Calculated properties

Formula & Symmetry & System & Theory & Remark & Result \\
\hline
hydroxylated m-HfO2(001) with 7.6 bridging OH/nm² & - & band of the bend of OH bonded to three Hf (mixed with the bend of OH bonded to two Hf; the lower in wavenumber of 2 such; one mode per cell) at the reacting site before the step O-H* + O-HfCl3* → (O)2HfCl2* + HCl (earlier: HfCl4 binds at O-H and loses Cl as HCl; one surface proton had also moved), 1.1 nm² cell & r²SCAN+rVV10 & less sure, as it couples to atoms that were held & fraction of the band's vibrational character from the assigned motion 40 % \\
interstitial O near the a-Al2O3/a-InGaZn4O7 interface & - & 0.7 Å into the amorphous Al2O3 from interface 1, bonded to 1 Al + 3 Zn at charge +1, bonded to 1 Al + 1 Ga + 1 Zn at charge -2 & DFT-HSE06 & one site in one model; the defect moves or rebonds away from this site; not converged with the cell's size; its depth differs with its charge; this method missed its lab check & effective correlation energy U for defect charge q = 0 0.48 eV \\
HfZrO4 & Pc & N substituting for O paired with N substituting for O, polar orthorhombic phase, Hf and Zr in alternate (001) planes, charge +1, spin 1/2, on the O site with 1 Hf and 2 Zr at a mean 2.11 Å and the O site with 1 Hf and 2 Zr at a mean 2.11 Å, about C1 symmetry, nucleus: Zr with 5 O at 2.05 to 2.22 Å and 2 N at 2.06 to 2.20 Å, 2.06 Å from the atom with the most spin & DFT-HSE06 & - & quadrupolar coupling constant of ⁹¹Zr 53.2 MHz; quadrupolar asymmetry parameter ηQ 0.67; spin-up minus spin-down electron count in the atom's Voronoi cell -0.002 electrons; l = 0 projected spin population in the atom's PAW sphere -0.001 electrons; d contribution to the site's PAW-sphere spin magnetisation -0.005 electrons; f-orbital spin population in the atom's PAW sphere 0.001 electrons \\
pristine palladium (111) substrate & - & C atom (in C5MoO5; bonded to O and Mo) of reacted Mo(CO)6 (split into C5MoO5 (on Pd) and CO (on Pd)), coverage 0.95 per nm² & r²SCAN ΔSCF on r²SCAN+rVV10 geometries & not checked against measurements; other products may be lower & initial-state part of the C 1s shift (relative to C bonded to O and Mo in gaseous hexacarbonylmolybdenum, after adding the adsorbate-free surface's work function) 0.14 eV \\
hydrolytic Si–O bond scission of SiH3-OH by H3O⁺ in aqueous acid & - & 3 further explicit waters, etchant at 1 mol/L, associative path & DLPNO-CCSD(T)/CBS//B3LYP-D4 plus ωB97M-V/SMD solvation & this method missed its lab check; in ωB97M-V/SMD it lies below a neighboring minimum, so is no barrier from that side; probably too high, as the hydronium must stay beside the bond & ΔG at 25 °C from the separated reactants to the first transition state (Si–O bond formation with hydrogen transfer) 42.1 kJ/mol; G_rel of transition state 2 (H transfer and Si–O bond rupture, 25 °C, zero at the isolated reactants) 48.0 kJ/mol \\
a-In–Ga–Zn–O with cation ratio In:Ga:Zn = 2:1:2 & - & In atom (bonded to 5 O; 3.28 Å from the defect) at an O vacancy (charge +2; the missing O was bonded to 2 In, 1 Ga and 1 Zn; nearest metals Ga at 1.6 Å, Zn at 1.9 Å, In at 2.5 Å, In at 2.7 Å and In at 3.3 Å) & LAK on r²SCAN geometries & such values missed their lab check, which had only other elements; a learned potential made the glass; includes a lasting rearrangement of the glass & ¹¹⁵In C_Q 106 MHz \\
3C-GaP & - & Sb substituting for Ga, net spin 0 μB at charge 0 and 1 μB at charge -1 & DD-r²SCAN & - & generalized coordinate change ΔQ, charge states 0/-1 4.84 amu^½ Å; peak atomic displacement for the 0/-1 charge-state pair 0.40 angstrom \\
a-In–Ga–Zn–O with cation ratio In:Ga:Zn = 1:2:1 & - & O atom (bonded to 3 In and 1 Ga; to 2 In and 1 Ga without the defect; 2.67 Å from the defect) at an O vacancy with one H 3.9 Å away (charge -1; as H on metal; the missing O was bonded to 1 In and 2 Ga; the metals nearest to the vacant site are In at 1.4 Å, Ga at 1.7 Å, Zn at 2.2 Å, Ga at 2.8 Å and Zn at 3.6 Å) & LAK on r²SCAN geometries & such values missed their lab check; a learned potential made the glass; metals trap two of the electrons, and in HSE06 such forms are almost never as stable as charge +1; the sign means little, as η is near 1 & ¹⁷O QCC (C_Q) 2.22 MHz \\
antiparallel bilayer of MgBr2 on HfSe2 with its upper layer shifted 5/12 of the cell's long diagonal from AbC CbA stacking & - & sites lettered from the bottom, anions in capitals, strained to a common lattice, AbC AcB is at 1/3 & r²SCAN+rVV10 & not checked against measurements & relative stacking energy (AbC AcB set to zero) 7.79 meV per unit cell; d_int (distance between the layers' facing atomic planes) 3.314 angstrom; electrostatic potential difference (vacuum above minus vacuum below) 104.2 mV \\
Ti5Si3 & P6_3/mcm & vanadium substituting for Ti, the lowest of the inequivalent sites & optB86b-vdW on r²SCAN geometries & not checked against measurements & V impurity formation energy, referenced to bulk V and bulk Ti 0.11 eV \\
the aqueous cleavage of the Zn-Se bond of Zn(OH)(H2O)2-SeH (a cluster model of ZnSe) by HBr & - & 3 further explicit waters, etchant at 1 mol/L, its parts already together, an alternative to the lowest path found, direct path with no adduct & PBE0-D3(BJ)/SMD//B3LYP-D4 & this method missed its lab check; the metal has fewer neighbors than in many solids, so may react far more easily than its film; the metal may hold too few waters; ωB97M-V's barriers on metals are below measured ones & Gibbs free energy barrier at 25 °C (largest rise from the reactants or any preceding minimum) 65.9 kJ/mol \\
In-Ga-O in the amorphous phase (In:Ga at. ratio 2:1) & - & Ga atom (bonded to 4 O; 3.90 Å from the defect) at interstitial H (charge -1; as a hydroxyl; nearest metals Ga at 2.4 Å, In at 2.6 Å, Ga at 2.8 Å, In at 3.0 Å and In at 3.1 Å) & HSE06 on r²SCAN geometries & such values missed their lab check; a learned potential made the glass; metals trap two of the electrons, and in HSE06 such forms are almost never as stable as charge +1 & ⁷¹Ga C_Q -15.5 MHz \\